Computed values

crystal & symmetry & system & method & e-ph resistivity at room temperature (I ∥ ab) [μΩ·cm] & phonon resistivity ρph parallel to c at room temperature [μΩ·cm] & e-ph coupling constant & 300 K electron mean free path [nm] & lab value \\
\hline
K & Im-3m & (001)-plane biaxial strain: +2%, cell clamped out of plane & DFT (r2SCAN) & 4.394 & 4.333 & 0.125 & 53.97 & unstrained K (Im-3m): resistivity 7 μΩ cm (273 K), resistivity 7.14 μΩ cm (298 K), electron–phonon coupling constant 0.13 (empirical, from tunnelling, Tc and specific heat) \\
Hf2InZr3 & P4/mmm & - & DFT (r2SCAN) & 50.94 & 79.18 & 0.858 & 2.499 & - \\